Calculated properties

[binary-encounter-Bethe (BEB) theory on G0W0 levels//ωB97X-D3(BJ)] gaseous GeH2(NCMe), name: (acetonitrile)dihydridogermanium (remark: not checked against measurements): total electron-impact ionization cross section at 50 eV = 11.6 Å², total electron-impact ionization cross section at 70 eV = 11.8 Å², total electron-impact ionization cross section at 100 eV = 11.1 Å², total electron-impact ionization cross section at 200 eV = 8.40 Å², total electron-impact ionization cross section at 500 eV = 4.78 Å², total electron-impact ionization cross section at 1000 eV = 2.86 Å²
[binary-encounter-Bethe (BEB) theory on G0W0 levels//ωB97X-D3(BJ)] gaseous Ta(NH2), name: amidotantalum (remark: not checked against measurements): total electron-impact ionization cross section at 50 eV = 10.5 Å², total electron-impact ionization cross section at 70 eV = 10.4 Å², total electron-impact ionization cross section at 100 eV = 9.61 Å², total electron-impact ionization cross section at 200 eV = 7.23 Å², total electron-impact ionization cross section at 500 eV = 4.11 Å², total electron-impact ionization cross section at 1000 eV = 2.46 Å²
[binary-encounter-Bethe (BEB) theory on G0W0 levels//ωB97X-D3(BJ)] gaseous AlH(PH3), name: hydrido(phosphine)aluminium (remark: not checked against measurements): total electron-impact ionization cross section at 50 eV = 10.3 Å², total electron-impact ionization cross section at 70 eV = 9.89 Å², total electron-impact ionization cross section at 100 eV = 8.85 Å², total electron-impact ionization cross section at 200 eV = 6.26 Å², total electron-impact ionization cross section at 500 eV = 3.37 Å², total electron-impact ionization cross section at 1000 eV = 1.97 Å²
[binary-encounter-Bethe (BEB) theory on Hartree-Fock orbitals with an ωB97M-V threshold] gaseous Co(CO)(NO)(PMe3), name: carbonyl(nitrosyl)(trimethylphosphine)cobalt (remark: not checked against measurements; its ionization threshold is unsure; spin-contaminated): total electron-impact ionization cross section at 50 eV = 17.1 Å², total electron-impact ionization cross section at 70 eV = 18.9 Å², total electron-impact ionization cross section at 100 eV = 19.1 Å², total electron-impact ionization cross section at 200 eV = 16.2 Å², total electron-impact ionization cross section at 500 eV = 10.1 Å², total electron-impact ionization cross section at 1000 eV = 6.26 Å²
[binary-encounter-Bethe (BEB) theory on G0W0 levels//ωB97X-D3(BJ)] gaseous TeEt2, name: diethyltellurium (remark: not checked against measurements): total electron-impact ionization cross section at 50 eV = 17.9 Å², total electron-impact ionization cross section at 70 eV = 18.2 Å², total electron-impact ionization cross section at 100 eV = 17.1 Å², total electron-impact ionization cross section at 200 eV = 13.0 Å², total electron-impact ionization cross section at 500 eV = 7.34 Å², total electron-impact ionization cross section at 1000 eV = 4.38 Å²